trigonal Ga2TeS (P-3m1) / evGW0@r²SCAN / computed minimum direct energy gap 1.858 eV